| Compound | Case | Method | Remark | Result |
|---|---|---|---|---|
| W(110) (clean surface) | H2O adsorbed on a full inhibitor layer of pyrrole (bound by pyrrole → C4H4N* + ½ H2; 4.7 per nm²), 1.48 nm² cell | transition-state theory on r2SCAN+rVV10 | this method missed its lab check on layers' densities and losses | Arrhenius E_des for intact molecular desorption at 250 °C 0.39 eV; log10(A_des / s⁻¹) for molecular desorption at 250 °C 15.2; log10 of the rate coefficient for molecular desorption in s⁻¹ at 150 °C 10.5; log10 of the rate coefficient for molecular desorption in s⁻¹ at 250 °C 11.4; log10 of the rate coefficient for molecular desorption in s⁻¹ at 350 °C 12.0; log10 of the rate coefficient for molecular desorption in s⁻¹ at 450 °C 12.4 |
| a-HfO2 (6.7 OH/nm²) | Hf(NO3)4 adsorbed on a full inhibitor layer of acetic acid (bound by AcOH + OH* → C2H3O2* + H2O; 6.7 per nm²), 1.19 nm² cell | transition-state theory on rev-vdW-DF2//r2SCAN+rVV10 | not checked against measurements; one patch of a glass that a learned potential made; with estimated vibrations | Arrhenius E_des for intact molecular desorption at 250 °C 1.38 eV; log10 of the rate coefficient for molecular desorption in s⁻¹ at 150 °C 3.3; log10 of the rate coefficient for molecular desorption in s⁻¹ at 250 °C 6.5; log10 of the rate coefficient for molecular desorption in s⁻¹ at 350 °C 8.6 |